Calculated properties

Interstitial N paired with Mg substituting for Mo in molybdenum (Im-3m, No. 229) (supercell size: 108 sites) was studied in PBEsol on rescaled r2SCAN geometries (remark: not checked against measurements; the interaction reaches far, so further shells and periodic images may matter; only an order of magnitude, with no vibrational entropy), where its common logarithm of the equilibrium pair formation constant at 100 °C (pairs over the product of unbound solutes, each normalised per host atom, at infinite dilution) equals 8.4 and its common logarithm of the equilibrium pair formation constant at 400 °C (pairs over the product of unbound solutes, each normalised per host atom, at infinite dilution) equals 4.9.
Within PBEsol on rescaled r2SCAN geometries, the Co-O pair (Co on Cu's site and interstitial O) in Cu (Fm-3m) (108-site supercell) (remark: not checked against measurements; only an order of magnitude, with no vibrational entropy) is found to have a common logarithm of the equilibrium pair formation constant at 100 °C (pairs over the product of unbound solutes, each normalised per host atom, at infinite dilution) of 4.5 and a common logarithm of the equilibrium pair formation constant at 400 °C (pairs over the product of unbound solutes, each normalised per host atom, at infinite dilution) of 2.9.